First-principles data

Within RPBE, Co_6 on clean RuAl(110) (lowest form found, unreacted with the surface) (remark: the same calculation in r2SCAN+rVV10 missed its lab check) is found to have a binding energy per atom relative to isolated adatoms (positive = bound) of 0.34 eV, a detachment energy of one atom to an isolated adatom of 0.51 eV, a formation energy per atom relative to the bulk metal of 0.56 eV, a cohesive energy per atom of the adsorbed cluster, including its bonding to the surface, vs. free atoms (positive = bound) of 3.79 eV and a dissociation energy into adsorbed 3-atom and 3-atom clusters of 1.21 eV.

Within HSE06-D3(BJ)//r2SCAN+rVV10, the ligand transfer F* + Si(CH3)3(NMe2) → NMe2* + SiF(CH3)3, which hands NMe2 to the added Zr atom (originally bonded to 6 F) on β-ZrF4(100) bearing one additional ZrF4 unit (1.54 nm² cell) (remark: r2SCAN+rVV10 missed its lab check on barriers; a lower path may exist) is found to have a forward activation barrier starting from the adsorbed reactant of 1.15 eV, an apparent activation barrier relative to the separated reactants of -0.17 eV, a reverse barrier height referenced to the adsorbed products of 0.99 eV and an effective barrier including desorption, defined as the largest rise from any state to a later state of 1.15 eV.

Within r2SCAN on HSE06 geometries, Mn on Zn's site in wurtzite ZnO (space group P63mc) (charge 0, spin 5/2, about C3v symmetry, nucleus: O with 3 Zn at 1.96 to 1.97 Å and 1 Mn at 2.04 Å, 2.04 Å from the atom with the most spin) is found to have a ¹⁷O CQ of 1.41 MHz and a net spin within the atom's Voronoi cell of 0.083 electrons.

Within LAK on r2SCAN geometries, an O atom (neighbours Ga at 1.86 Å (which has 4 O), Zn at 2.00 Å (4 O), Zn at 2.01 Å (2 O), Zn at 2.31 Å (4 O); 2.87 Å from the defect) at an O vacancy with one H 2.3 Å away (charge -1; as H on metal; the missing O was bonded to 1 Ga and 3 Zn; the metals nearest to the vacant site are Zn at 1.3 Å, Ga at 1.5 Å, Zn at 2.0 Å, Zn at 2.4 Å and Zn at 3.5 Å) in amorphous Ga-Zn mixed oxide with a molar Ga-to-Zn ratio of 1:5 (remark: such values missed their lab check; a learned potential made the glass; metals trap two of the electrons, and in HSE06 such forms are almost never as stable as charge +1) is found to have a ¹⁷O quadrupole coupling constant (C_Q) of -3.21 MHz and a quadrupolar asymmetry parameter ηQ of 0.84.

Within r2SCAN+rVV10//rev-vdW-DF2, cyclo[CCCH2CH2CCHCH2CH2]* + O* → cyclo[CCCH2CH2CCCH2CH2]* + OH* on Ir(100) (remark: not checked against measurements) is found to have a ΔE_rxn (species adsorbed separately) of -0.54 eV.

Nb_2/(2×1)-O/W(110) (θ_O = 0.5 ML, O at 3-fold hollow sites) (lowest form found, including any reaction with the surface) was studied in r2SCAN+rVV10 (remark: this method missed its lab check; it reacts with the surface, and a lower structure may well be missing), where its binding energy per atom relative to isolated adatoms (positive = bound) equals 1.04 eV, its formation energy per atom relative to the bulk metal equals 0.16 eV and its cohesive energy per atom of the adsorbed cluster, including its bonding to the surface, vs. free atoms (positive = bound) equals 6.60 eV.

One Ne atom in Sc2O3 with an amorphous structure (at one cell's bottleneck, centred 2.14 Å from the nearest atom of the undisturbed glass, closest contact Ne to Sc 2.31 Å) was studied in r2SCAN+rVV10 (remark: a learned potential made the glass; bonds of the glass change; the gas only turns or shifts at the saddle), where its jump length across the barrier equals 0.3 Å, its maximum net displacement of a glass atom in the jump over the barrier equals 2.2 Å, its energy barrier for that single jump from its higher-energy side at coarser settings equals 0.59 eV and its saddle-point energy of that single hop relative to its lower-energy endpoint (lower-precision settings) equals 1.56 eV.

The (P_In + Cd_In) complex in zinc-blende InP (space group F-43m, #216) (in its lowest form at each charge) was studied in hybrid DFT (HSE06) (remark: a charge isn't stable at this strain), where its formation energy relative to the unstrained crystal at +1.5% hydrostatic volume strain, charge -1, Fermi energy at the valence band edge equals 74 meV and its change in defect formation energy at +2% biaxial strain in the (001) plane, most favorable orientation, charge state -1, Fermi level at the VBM equals -57 meV.

An N atom (in a molecule with no bond to the surface; bonded to 2 C) of intact adsorbed 1,2,4-triazole on (OH + H)/Si(100)-(2×1) (one pair per dimer, all OH on one side of the row) (coverage 0.85 per nm²) was studied in r2SCAN ΔSCF on r2SCAN+rVV10 geometries (remark: not checked against measurements; the surface is metastable, as it has a lower form), where its core-level N 1s binding-energy shift (relative to N bonded to 2 C in gaseous triazole) equals -1.25 eV, its initial-state part of the N 1s shift (relative to N bonded to 2 C in gaseous triazole) equals 0.06 eV and its final-state (screening) part of the N 1s shift (relative to N bonded to 2 C in gaseous triazole) equals -1.31 eV.

The etch step *Ga + *OH + HF(g) → *Ga-F + H2O(g) (HF turning OH into H2O; once the site has reacted with 1 HF) on bare β-Ga2O3(010) slab (1.37 nm² cell) was studied in r2SCAN+rVV10 (remark: not checked against measurements; the surface is metastable, as it has a lower form), where its energy change on adsorption of the intact reactant (negative if bound) equals -0.43 eV, its reaction energy ΔEr (free reactants → free products) equals 0.40 eV and its energy change on forming the adsorbed products from the separated reactants equals -1.36 eV.

Within ωB97M-V//ωB97X-D3(BJ), the gas-phase ion-pair formation e⁻ + MgCp(CF3) → Mg(CF3)⁺ + Cp⁻ + e⁻ (remark: not checked against measurements) is found to have a thermodynamic energy threshold E_thr at 0 K of 9.34 eV.

the gas-phase dissociative ionization e⁻ + Nb(SiMe3)Cl4 → NbCl4⁺ + SiMe3 + 2 e⁻ was studied in ωB97M-V//ωB97X-D3(BJ) (remark: not checked against measurements), where its thermodynamic energy threshold E_thr at 0 K equals 9.54 eV.

An O atom (bonded to 2 Ga and 1 Zn at 1.82 to 2.12 Å) in amorphous Ga-Zn mixed oxide with a molar Ga-to-Zn ratio of 2:1 (defect-free, quenched sample 5) was studied in HSE06 on r2SCAN geometries (remark: such values missed their lab check; a learned potential made the glass; the sign means little, as η is near 1), where its ¹⁷O quadrupole coupling constant (C_Q) equals 4.90 MHz.

A Si atom (bonded to 1 O at 1.63 Å and 3 N at 1.72 to 1.80 Å; bonded to the added O; 3.1 Å into the amorphous Si3N4 from the interface) at interstitial O (charge +1; spin moment 1 μB; 2.9 Å into the amorphous Si3N4 from the interface) in a stack of SiO2 on Si3N4 was studied in hybrid DFT (HSE06) (remark: one small model of the interface; atoms move off their sites), where its ground-state IAO charge of Si equals 1.56 e.

Within hybrid DFT (HSE06), O_i near the a-HfO2/a-SiO2 interface (3.4 Å into the amorphous HfO2 from interface 2, bonded to 2 O at charge +2, bonded to 4 Hf at charge -2) (remark: one site in one model; this method missed its lab check) is found to have an isotropic hyperfine coupling constant A_iso of the 17O nucleus with the most spin density, charge state -1 of -56.3 MHz.

An O atom (bonded to 2 In, 1 Ga and 1 Zn; 3.50 Å from the defect) at an O vacancy with one H 2.7 Å away (charge -1; as H on metal; the missing O was bonded to 4 In; the metals nearest to the vacant site are In at 1.9 Å, In at 2.3 Å, In at 2.6 Å, In at 2.7 Å and In at 2.8 Å) in amorphous In-Ga-Zn oxide (In:Ga:Zn = 3:1:1) was studied in DFT (r2SCAN) (remark: such values missed their lab check; a learned potential made the glass; it may ionize in a larger cell; metals trap two of the electrons, and in HSE06 such forms are almost never as stable as charge +1), where its ¹⁷O quadrupole coupling constant (C_Q) equals 3.02 MHz and its quadrupolar asymmetry parameter ηQ equals 0.49.